Relaxed structures from a DFT study of these cases:
- tris(methylcyclopentadienyl)yttrium adsorbed on a full inhibitor layer of aniline (bound by aniline + OH* → C6H6N* + H2O; 4.2 per nm²) on amorphous HfO2 with 6.7 OH per nm²
- the reaction O-H* + Y(MeCp)3 → O-Y(MeCp)2* + MeCpH (Y(MeCp)3 = tris(methylcyclopentadienyl)yttrium) at a full inhibitor layer of aniline (bound by aniline + OH* → C6H6N* + H2O; 4.2 per nm²) on amorphous HfO2 with 6.7 OH per nm²
- the reaction [C6H5N]H* + Y(MeCp)3 → [C6H5N]Y(MeCp)2* + MeCpH (Y(MeCp)3 = tris(methylcyclopentadienyl)yttrium) at a full inhibitor layer of aniline (bound by aniline + OH* → C6H6N* + H2O; 4.2 per nm²) on amorphous HfO2 with 6.7 OH per nm²
- tris(methylcyclopentadienyl)yttrium adsorbed on a full inhibitor layer of aniline (bound by aniline + OH* → C6H6N* + H2O; 4.2 per nm²), less one molecule per cell, on amorphous HfO2 with 6.7 OH per nm²
- the reaction [C6H5N]H* + Y(MeCp)3 → [C6H5N]Y(MeCp)2* + MeCpH (Y(MeCp)3 = tris(methylcyclopentadienyl)yttrium) at a full inhibitor layer of aniline (bound by aniline + OH* → C6H6N* + H2O; 4.2 per nm²), less one molecule per cell, on amorphous HfO2 with 6.7 OH per nm²
- the reaction O-H* + Y(MeCp)3 → O-Y(MeCp)2* + MeCpH (Y(MeCp)3 = tris(methylcyclopentadienyl)yttrium) at a full inhibitor layer of aniline (bound by aniline + OH* → C6H6N* + H2O; 4.2 per nm²), less one molecule per cell, on amorphous HfO2 with 6.7 OH per nm²

They can include metastable forms and reference structures, such as a clean host or a free molecule. Learned potentials proposed many of the starting structures, and made any amorphous part.

A slab (C42H55Hf28N4O59Y), relaxed in r2SCAN+rVV10 with the first 49 atoms held:
189
Lattice="11.0452 0 0 -0.3012 10.8186 0 0 0 35" pbc="T T F"
H 3.936 6.808 6
O 4.147 7.473 6.655
H 0.503 1.544 7.021
H 2.618 3.776 7.005
O 1.034 0.885 7.479
O 1.971 3.436 7.627
H 6.892 8.544 7.691
O 1.544 9.102 7.869
O 9.528 8.735 8.066
Hf 3.057 7.979 8.209
H 4.377 10.627 8.22
O 2.018 6.307 8.3
O 4.565 9.685 8.311
O 6.901 8.257 8.61
Hf -0.088 9.996 8.559
O 10.165 4.413 8.75
Hf 2.333 1.742 8.914
O 4.261 1.958 8.916
Hf 1.026 4.792 8.981
H 6.879 6.044 8.958
O 9.872 0.572 9.287
O 6.962 5.309 9.578
O 7.571 2.533 9.751
Hf 8.725 8.243 9.782
O 1.72 0.124 9.932
Hf 5.617 9.168 10.042
O 1.548 3.061 10.13
Hf 8.717 4.309 10.109
O 3.958 7.954 10.117
Hf 5.618 2.347 10.356
O 9.403 6.454 10.389
O 10.53 9.066 10.431
O 5.564 0.263 10.567
Hf 8.797 1.012 10.78
O 7.66 9.826 10.836
O 0.983 5.385 10.872
O 5.046 4.194 10.951
O 6.887 7.56 10.973
O 9.74 2.813 11.216
Hf 6.206 5.764 11.69
O 1.466 8.172 11.661
Hf 0.733 10.249 11.7
Hf -0.152 6.857 11.828
Hf 0.517 3.438 11.92
O 7.726 4.499 11.956
O 4.279 2.079 12.061
O 6.846 1.814 12.203
Hf 3.387 7.977 12.179
O 5.192 9.052 12.168
O 9.976 0.184 12.258
O 1.004 1.501 12.362
O 4.175 6.134 12.354
O 10.296 5.041 12.62
O 2.782 10.19 12.563
Hf 5.147 0.307 12.661
Hf 7.386 8.7 12.745
Hf 4.042 3.947 12.799
O 9.416 8.108 12.802
O 2.064 4.078 13.153
O 6.77 6.895 13.465
O 6.698 10.46 13.491
Hf 7.449 3.166 13.592
O 5.793 4.375 13.606
O 0.434 9.914 13.735
O 0.404 6.858 13.931
Hf 10.766 1.075 13.994
O -0.032 3.154 14.227
O 3.006 8.1 14.241
O 8.835 1.758 14.264
O 4.422 0.084 14.577
O 3.866 2.78 14.633
Hf 10.261 5.137 14.613
O 8.291 4.737 14.794
Hf 10.152 8.618 14.754
Hf 2.227 10.097 14.765
O 6.453 1.89 14.946
O 7.938 8.754 14.863
H 5.635 5.084 14.976
O 1.578 1.221 15.083
Hf 1.92 3.359 15.075
Hf 7.853 0.178 15.153
O 3.214 5.146 15.301
Hf 7.49 6.685 15.352
Hf 1.945 6.817 15.375
O 9.591 10.548 15.381
O 9.508 6.843 15.628
Hf 4.761 1.578 15.94
O 0.81 5.012 15.857
O 5.783 5.552 15.871
O 0.976 8.608 15.874
O 6.342 0.006 16.595
N 3.067 10.711 16.897
O 3.024 3.098 17.019
Hf 4.241 4.925 17.077
O 3.19 6.849 17.1
H 3.789 10.006 17.059
H 1.097 1.235 17.207
N 6.789 7.549 17.205
H 5.786 7.44 17.331
H 7.704 1.33 17.373
H 10.096 1.846 17.415
N 5.658 3.088 17.43
H 6.092 10.271 17.388
C 8.032 2.355 17.479
H 9.352 8.253 17.548
C 9.385 2.648 17.575
C 7.056 3.342 17.629
H 2.58 2.764 17.814
C 9.808 3.935 17.884
H 2.923 7.261 17.931
H 10.859 4.177 17.961
C 7.498 4.609 18.014
C 2.634 0.037 18.083
C 1.483 0.844 18.14
C 8.848 4.91 18.135
C 7.277 8.425 18.124
H 6.775 5.385 18.226
C 8.645 8.765 18.191
H 5.243 2.951 18.355
H 9.149 5.909 18.43
H 5.383 8.733 19.084
C 6.424 9.046 19.069
C 9.101 9.709 19.095
H 10.158 9.942 19.105
N 4.171 5.108 19.176
C 0.835 1.091 19.345
H 3.647 9.654 19.284
C 2.744 10.254 19.283
H -0.042 1.729 19.353
H 4.042 1.918 19.625
C 2.918 5.436 19.671
H 3.199 7.572 19.681
H 6.713 2.313 19.817
C 2.476 6.777 19.841
H 2.271 3.39 19.974
H 6.722 6.486 20.031
C 6.888 9.994 19.969
C 8.233 10.355 19.976
C 1.989 4.436 20.065
C 1.186 7.089 20.223
H 0.882 8.129 20.278
C 1.269 0.501 20.524
C 4.62 2.03 20.53
C 0.707 4.759 20.504
C 2.07 10.477 20.473
C 6.006 2.246 20.631
C 0.283 6.079 20.552
H 8.901 0.289 20.665
H 7.74 4.141 20.693
H 6.193 10.459 20.661
H 0.021 3.961 20.772
H 10.316 6.319 20.847
C 7.279 6.251 20.929
C 7.803 5.047 21.277
H 8.486 7.95 21.267
Y 4.813 4.477 21.431
H 4.963 8.202 21.358
H 2.439 10.026 21.383
H 0.756 0.688 21.46
C 4.094 1.952 21.844
C 7.83 7.286 21.855
H 3.318 8.428 21.943
C 6.335 2.273 22.013
H 3.06 1.777 22.102
C 4.32 8.128 22.24
H 7.097 7.961 22.303
H 7.329 2.376 22.428
C 8.598 5.197 22.487
H 2.163 6.138 22.494
C 5.165 2.043 22.761
C 8.634 6.5 22.845
C 4.271 6.757 22.834
C 3.134 5.925 22.919
H 9.117 4.39 22.99
H 4.687 8.859 22.967
C 5.314 6.105 23.539
H 10.137 7.819 23.582
C 3.473 4.767 23.66
H 6.31 6.482 23.707
H 2.802 3.957 23.907
C 9.383 7.124 23.965
C 4.823 4.897 24.062
C 5.089 1.751 24.223
H 5.01 0.671 24.379
H 9.893 6.375 24.57
H 8.724 7.705 24.617
H 5.983 2.089 24.748
H 4.218 2.207 24.698
H 5.389 4.206 24.663

A slab (C36H47Hf28N4O59Y), relaxed in r2SCAN+rVV10 with the first 49 atoms held:
175
Lattice="11.0452 0 0 -0.3012 10.8186 0 0 0 35" pbc="T T F"
H 3.936 6.808 6
O 4.147 7.473 6.655
H 0.503 1.544 7.021
H 2.618 3.776 7.005
O 1.034 0.885 7.479
O 1.971 3.436 7.627
H 6.892 8.544 7.691
O 1.544 9.102 7.869
O 9.528 8.735 8.066
Hf 3.057 7.979 8.209
H 4.377 10.627 8.22
O 2.018 6.307 8.3
O 4.565 9.685 8.311
O 6.901 8.257 8.61
Hf -0.088 9.996 8.559
O 10.165 4.413 8.75
Hf 2.333 1.742 8.914
O 4.261 1.958 8.916
Hf 1.026 4.792 8.981
H 6.879 6.044 8.958
O 9.872 0.572 9.287
O 6.962 5.309 9.578
O 7.571 2.533 9.751
Hf 8.725 8.243 9.782
O 1.72 0.124 9.932
Hf 5.617 9.168 10.042
O 1.548 3.061 10.13
Hf 8.717 4.309 10.109
O 3.958 7.954 10.117
Hf 5.618 2.347 10.356
O 9.403 6.454 10.389
O 10.53 9.066 10.431
O 5.564 0.263 10.567
Hf 8.797 1.012 10.78
O 7.66 9.826 10.836
O 0.983 5.385 10.872
O 5.046 4.194 10.951
O 6.887 7.56 10.973
O 9.74 2.813 11.216
Hf 6.206 5.764 11.69
O 1.466 8.172 11.661
Hf 0.733 10.249 11.7
Hf -0.152 6.857 11.828
Hf 0.517 3.438 11.92
O 7.726 4.499 11.956
O 4.279 2.079 12.061
O 6.846 1.814 12.203
Hf 3.387 7.977 12.179
O 5.192 9.052 12.168
O 9.966 0.184 12.264
O 0.999 1.497 12.356
O 4.172 6.135 12.354
O 10.295 5.041 12.616
O 2.787 10.197 12.578
Hf 5.155 0.31 12.669
Hf 7.386 8.696 12.742
Hf 4.041 3.945 12.796
O 9.416 8.104 12.803
O 2.062 4.075 13.154
O 6.76 6.9 13.465
O 6.695 10.455 13.489
Hf 7.443 3.167 13.59
O 5.791 4.376 13.605
O 0.432 9.91 13.734
O 0.407 6.855 13.933
Hf 10.762 1.069 13.992
O -0.042 3.149 14.217
O 2.992 8.097 14.246
O 8.831 1.754 14.3
O 4.452 0.077 14.6
O 3.862 2.793 14.637
Hf 10.254 5.139 14.608
O 8.285 4.733 14.806
Hf 10.149 8.622 14.761
Hf 2.237 10.107 14.764
O 6.435 1.884 14.908
O 7.938 8.762 14.858
H 5.618 5.109 15.013
O 1.575 1.218 15.066
Hf 1.901 3.351 15.076
Hf 7.863 0.15 15.156
O 3.17 5.158 15.317
Hf 7.483 6.683 15.36
Hf 1.915 6.841 15.389
O 9.595 10.545 15.389
O 9.504 6.836 15.61
Hf 4.774 1.604 15.944
O 0.775 4.996 15.877
O 5.768 5.58 15.897
O 0.965 8.618 15.882
H 7.953 2.173 16.615
O 6.496 0.16 16.723
N 3.079 10.715 16.878
O 2.999 3.056 16.991
H 3.815 10.021 17.031
Hf 4.17 4.932 17.063
O 3.194 6.897 17.111
H 1.048 1.164 17.202
N 6.902 7.533 17.233
H 10.208 2.818 17.322
C 8.077 2.962 17.33
N 5.62 3.169 17.419
H 5.893 7.575 17.353
H 6.317 10.47 17.54
C 9.348 3.343 17.729
H 9.536 7.697 17.665
H 2.577 2.755 17.81
C 6.93 3.59 17.805
H 3.077 7.413 17.912
C 1.436 0.744 18.121
C 2.311 10.793 18.056
C 7.527 8.278 18.199
H 5.129 2.959 18.294
C 8.932 8.295 18.336
C 9.524 4.377 18.64
C 7.123 4.65 18.712
H 10.516 4.682 18.948
H 6.275 5.268 19.021
N 3.878 4.889 19.109
C 8.398 5.027 19.129
H 5.705 9.019 19.069
C 6.789 9.031 19.137
H 3.605 9.523 19.206
C 2.707 10.131 19.226
C 0.759 0.918 19.32
H 10.904 1.523 19.338
H 1.991 6.907 19.379
C 9.54 9.01 19.354
H 10.623 9.008 19.416
H 4.685 1.205 19.53
H 7.262 2.009 19.623
H 8.511 5.86 19.812
C 2.725 4.915 19.854
H 4.338 7.538 19.937
C 1.838 6.022 19.981
C 7.405 9.716 20.175
C 8.79 9.718 20.291
C 5.225 1.554 20.4
H 2.886 2.835 20.446
C 2.02 10.301 20.421
C 1.21 0.309 20.486
C 6.573 1.967 20.45
C 2.382 3.779 20.645
C 0.786 6.016 20.876
H 0.141 6.888 20.932
H 6.798 10.258 20.89
Y 5.101 4.126 21.02
C 4.27 7.761 21.007
H 9.272 10.262 21.092
H 7.051 6.828 21.244
H 4.743 8.732 21.179
H 3.216 7.84 21.261
H 2.377 9.802 21.313
H 0.683 0.449 21.422
C 1.326 3.79 21.559
C 4.723 1.567 21.73
C 0.534 4.914 21.701
C 6.895 2.244 21.796
C 6.285 6.357 21.847
C 4.911 6.698 21.823
H 3.731 1.265 22.036
H 1.118 2.893 22.132
H 7.864 2.556 22.16
H 10.756 4.931 22.405
C 5.761 1.968 22.598
C 4.26 5.904 22.792
C 6.484 5.381 22.854
H 3.2 5.931 23.01
H 7.43 4.942 23.134
C 5.229 5.098 23.436
C 5.729 1.923 24.091
H 5.04 4.416 24.249
H 6.025 0.929 24.439
H 4.731 2.12 24.486
H 6.423 2.639 24.535
